Simulation summary

We ran HSE06 + spin-orbit coupling on holes in NaY(PO4)F (C2/m) (remark: The holes are so heavy that they may hop rather than move in bands, which the calculation assumes) and found that its maximum S²σ/τ at 300 K is 16 ×10¹⁰ W/(m K² s), its maximum S²σ/τ at 600 K is 17 ×10¹⁰ W/(m K² s) and its maximum S²σ/τ at 900 K is 17 ×10¹⁰ W/(m K² s).
When LaRu$_2$P$_2$ (I4/mmm) is calculated with r²SCAN, the ħΩ_p is 4.4 eV, the root mean square electron velocity on the Fermi surface is 0.49 ×10⁶ m/s, the total density of states at E$_F$ (spin up + spin down) is 0.55 per eV per atom, the Eliashberg coupling constant λ is 0.67, the transport electron-phonon coupling constant is 0.78 and the median phonon energy weighted by α_tr²F(ω)/ω is 10 meV.